Q: What does r2SCAN give for Ca5Nb4O15 (P-3c1)?
A: The energy of the self-trapped electron level below the conduction band edge is 0.89 eV, the energy gain on self-trapping of an excess electron is 0.37 eV and the electron self-trapping energy at a metal or metalloid site is 0.37 eV.

Task: estimate the r2SCAN result for Cs2Mo3O10 (C2/c).
Answer: energy of the self-trapped electron level below the conduction band edge 1.80 eV, energy gain on self-trapping of an excess electron 0.81 eV and electron self-trapping energy at a metal or metalloid site 0.81 eV

Q: What does r2SCAN give for MgGeTeO6 (P-31c)?
A: The energy of the self-trapped electron level below the conduction band edge is 1.67 eV, the energy gain on self-trapping of an excess electron is 0.22 eV and the electron self-trapping energy at a metal or metalloid site is 0.22 eV.

Q: What does r2SCAN give for Hf3O3N2 (Cmcm)?
A: The energy of the self-trapped electron level below the conduction band edge is 0.65 eV, the energy gain on self-trapping of an excess electron is 0.12 eV and the depth of the self-trapped electron level on Hf is 0.65 eV.

Task: estimate the r2SCAN result for MgCrO4 (I41/a).
Answer: energy of the self-trapped electron level below the conduction band edge 1.02 eV and energy gain on self-trapping of an excess electron 0.27 eV

Q: What does r2SCAN give for In2Ti2O7 (C2/m)?
A: The energy of the self-trapped electron level below the conduction band edge is 0.94 eV and the energy gain on self-trapping of an excess electron is 0.29 eV.

Q: What does r2SCAN give for Rb2Ti4O9 (C2/m)?
A: The energy of the self-trapped electron level below the conduction band edge is 1.25 eV and the energy gain on self-trapping of an excess electron is 0.45 eV.

Task: estimate the r2SCAN result for monoclinic Rb2MoO4.
Answer: energy of the self-trapped electron level below the conduction band edge 2.19 eV and energy gain on self-trapping of an excess electron 0.93 eV

Q: What does r2SCAN give for ZrGeO4 (I41/a)?
A: The energy of the self-trapped electron level below the conduction band edge is 1.51 eV, the energy gain on self-trapping of an excess electron is 0.26 eV and the electron self-trapping energy at a metal or metalloid site is 0.26 eV.

Q: What does r2SCAN+rVV10 give for BaTi5O11 (P21/c)?
A: The energy of the self-trapped electron level below the conduction band edge is 1.03 eV, the energy gain on self-trapping of an excess electron is 0.33 eV and the depth of the self-trapped electron level on Ti is 1.03 eV.

Q: What does r2SCAN give for Sn2(PO4)Cl (Ama2)?
A: The energy of the self-trapped electron level below the conduction band edge is 2.52 eV and the energy gain on self-trapping of an excess electron is 0.83 eV.

Q: What does r2SCAN give for MgTeO4 (P2/c)?
A: The energy of the self-trapped electron level below the conduction band edge is 1.45 eV, the energy gain on self-trapping of an excess electron is 0.05 eV and the depth of the self-trapped electron level on Te is 1.45 eV.

Q: What does r2SCAN give for Lu2TiO5 (Ama2)?
A: The energy of the self-trapped electron level below the conduction band edge is 1.72 eV, the energy gain on self-trapping of an excess electron is 0.78 eV and the electron self-trapping energy at a metal or metalloid site is 0.78 eV.

Task: estimate the r2SCAN result for Ca2ZrTiSi2O10 (P-1).
Answer: energy of the self-trapped electron level below the conduction band edge 1.90 eV, energy gain on self-trapping of an excess electron 0.89 eV and electron self-trapping energy at a metal or metalloid site 0.89 eV

Q: What does r2SCAN give for Lu4Zr3O12 (P-1)?
A: The energy of the self-trapped electron level below the conduction band edge is 1.54 eV, the energy gain on self-trapping of an excess electron is 0.54 eV and the depth of the self-trapped electron level on Zr is 1.54 eV.